DFT results

beta-Si3N4 (0001) surface bearing 6.0 NH2 and 6.0 NH per nm², etch step (*N)2(*NH)Si(NH2) + HI(g) → (*N)2(*NH)SiI + NH3(g) (HI replacing NH2), 1.50 nm² surface cell; HSE06-D3(BJ)//r²SCAN+rVV10 (remark: r2SCAN+rVV10 missed its lab check on barriers; a higher saddle may lie on the way; the saddle covers only a later part of the step; the saddle may be that of another motion); activation barrier relative to the adsorbed state 2.04 eV
amorphous SiO2 slab carrying 4.1 F atoms per nm² of surface, etch step (*O)3SiF + HF(g) → (*O)2SiF2 + *OH (HF breaking the Si-O back bond), at the Si atom initially bonded to one F (1.56 Å) and three O (1.61, 1.62, 1.64 Å), 1.64 Å bond cleaved, 1.45 nm² surface cell; r²SCAN+rVV10 (remark: this method missed its lab check on barriers; one patch of a glass that a learned potential made; one site of one small amorphous model; the surface is metastable, as it has a lower form); activation barrier relative to the adsorbed reactants 1.23 eV; TS energy relative to isolated reactants 0.90 eV; reverse activation energy 2.13 eV; overall Ea (max. rise from any state to a later state) 1.23 eV
bare Pt(111), reaction N2H4 → NHNH2* + H* (dissociative adsorption), 1.07 nm² cell; r²SCAN+rVV10 (remark: this method missed its lab check on barriers; its electronic state is in doubt); activation barrier relative to the adsorbed state 0.84 eV; ETS relative to separated reactants -0.86 eV; reverse activation energy 0.55 eV
Si(100)-2×1 with each dimer capped by one NH2 and one H and all NH2 aligned along one side of the row, etch step (*Si)2(*SiH)Si(NH2) + HBr(g) → (*Si)2(*SiH)SiBr + NH3(g) (HBr replacing NH2), 1.18 nm² surface cell; HSE06-D3(BJ)//r²SCAN+rVV10 (remark: r2SCAN+rVV10 missed its lab check on barriers; a higher saddle may lie on the way; a lower path may exist; the saddle covers only a later part of the step); activation barrier relative to the adsorbed reactants 0.50 eV; TS energy relative to isolated reactants -0.63 eV
bare Cu(111), reaction SiH3* → SiH2* + H* (further dissociation; following SiH4 → SiH3* + H*; the grafted Si is bonded to three Cu of the surface), 0.88 nm² cell; r²SCAN+rVV10 (remark: not checked against measurements); forward reaction barrier, Ea,fwd 0.28 eV; reverse activation energy 0.15 eV
MgF2 (110) surface, ligand transfer F* + BCl3 → Cl* + BFCl2, which hands Cl to a top Mg atom (originally bonded to 5 F; already with 1 Cl in place of as many F), 1.58 nm² surface cell; HSE06-D3(BJ)//r²SCAN+rVV10 (remark: r2SCAN+rVV10 missed its lab check on barriers; a lower path may exist); activation barrier relative to the adsorbed state 1.03 eV; transition state energy with respect to the separated reactants -0.08 eV; energy barrier of the back reaction from the adsorbed products 0.29 eV
Si0.5Ge0.5(100)-(2×1), with one H on each dimer atom, etch step (*Ge)(*Si)(*SiH)GeF + HF(g) + H2O(g) → (*Ge)(*Si)GeF2 + *SiH2 + H2O(g) (HF breaking the Ge-Si dimer bond, with H2O as the proton's relay), at the Ge that starts bonded to F at 1.77, Si at 2.40, Si at 2.46 and Ge at 2.44 Å, whose 2.46 Å bond breaks, 1.22 nm² cell; r²SCAN+rVV10 (remark: this method missed its lab check on barriers; one random arrangement of the alloy); activation barrier relative to the adsorbed reactants 1.46 eV; TS energy relative to isolated reactants 0.44 eV; energy barrier for the back reaction from the adsorbed product complex 1.55 eV
clean tetragonal SrTiO3(001) with TiO2 as the outermost layer, etch step *TiF3 + HF(g) → *TiF3-F + H (on 1 O), where F is shared with Ti, Sr and Sr (HF splitting its H-F bond; once the site has reacted with 3 HF), 1.21 nm² surface cell; rev-vdW-DF2//r²SCAN+rVV10 (remark: not checked against measurements); Ea (relative to an intermediate) 0.55 eV; transition state energy with respect to the separated reactants -0.43 eV
Si2N2O in non-crystalline form, reaction Si-N + CH3OH → Si-OCH3 + H-N of one molecule with one Si-N bond, for one typical Si–N bond of length 1.69 Å, Si bound to 1 O and 3 N, departing N bound to 3 Si, Si–N–Si angles of 90° and 156° to this bond; r²SCAN+rVV10 (remark: barely checked against measurements; a learned potential made the glass; other bonds change too; probably about 0.2 eV too low, to judge by coupled cluster on molecules; includes the molecule's move from another atom, where it may react more easily; the attacked bond doesn't fully break); barrier to reaction from the molecule's energetically most favourable state beside the bond 1.72 eV
otherwise adsorbate-free InAs(110) surface, reaction CH3* → CH2* + H* (decomposition of an adsorbed fragment; the group's H moves to a surface As atom that is bonded to its site, and its C atom bonds to a surface In atom that is two bonds from its site) at two bonded surface atoms (In-CH3 and As-H), 1.57 nm² surface cell; ωB97M-V//r²SCAN+rVV10 (remark: r2SCAN+rVV10 missed its lab check on barriers); forward reaction barrier, Ea,fwd 3.76 eV; reverse activation energy 1.86 eV
hydroxylated monoclinic HfO2(-111), with 2.3 terminal OH and 2.3 bridging OH per nm², reaction OH* + N2H4 → NHNH2* + H2O (surface group's replacement), 1.31 nm² cell; HSE06-D3(BJ)//r²SCAN+rVV10 (remark: not checked against measurements; the barrier may be largely the molecule's release from another site); energy barrier relative to the adsorbed reactants 0.94 eV; TS energy relative to isolated reactants -0.78 eV; back-reaction barrier from the surface-bound products 0.12 eV; maximum rise in energy from any state to a later one on the full reaction and desorption profile 1.53 eV
amorphous HfF4, ligand transfer F* + SnCl4 → Cl* + SnFCl3, which hands Cl to a top Hf atom (originally bonded to 6 F), 1.39 nm² cell; r²SCAN+rVV10 (remark: this method missed its lab check on barriers; a higher saddle may lie on the way; a lower path may exist; one site of one small amorphous model); activation barrier relative to the adsorbed state 0.36 eV; transition state energy with respect to the separated reactants -0.51 eV; energy barrier of the back reaction from the adsorbed products 0.00 eV; effective activation energy Ea,eff (largest uphill climb from any state to a later one, desorption included) 1.38 eV
pristine (1-102) facet of α-Al2O3, etch step *AlCl2 + HCl(g) → *AlCl2-Cl + H (on 1 Cl) (HCl splitting its H-Cl bond; once the site has reacted with 2 HCl), 1.22 nm² surface cell; rev-vdW-DF2//r²SCAN+rVV10 (remark: not checked against measurements; a lower path may exist); activation barrier relative to the adsorbed reactants 0.72 eV; TS energy relative to isolated reactants 0.07 eV
otherwise H-terminated diamond (111) surface, reaction SiH2(g) → SiH2* (addition to dangling bonds; the Si atom bridges the two sites) at two neighbouring top atoms (bare C and bare C), 0.88 nm² surface cell; RPBE//r²SCAN+rVV10 (remark: r2SCAN+rVV10 missed its lab check on barriers; a lower path may exist; a spin crossing wasn't calculated); activation barrier relative to the adsorbed state 0.04 eV; reverse activation energy 1.45 eV
Ge(111) surface with each topmost Ge atom bonded to one H atom, etch step (*Ge)SiHCl2 + HF(g) → *GeH + SiHCl2F(g) (HF breaking the last Si-Ge back bond), 1.25 nm² surface cell; HSE06-D3(BJ)//r²SCAN+rVV10 (remark: r2SCAN+rVV10 missed its lab check on barriers); activation barrier relative to the adsorbed reactants 1.66 eV; TS energy relative to isolated reactants 1.46 eV; energy barrier for the back reaction from the adsorbed product complex 2.40 eV
hydroxylated rutile SnO2(110), with 4.7 terminal OH and 4.7 bridging OH per nm², reaction O-H* + O-ZnEt* → (O)2Zn* + C2H6 (later ligand exchange; following O-H* + ZnEt2 → O-ZnEt* + C2H6; the grafted Zn is bonded to one O and one OH of the surface), 1.29 nm² cell; RPBE//r²SCAN+rVV10 (remark: r2SCAN+rVV10 missed its lab check on barriers; sensitive to the slab's thickness); forward reaction barrier, Ea,fwd 1.13 eV; reverse barrier height with respect to the products in their adsorbed state 0.84 eV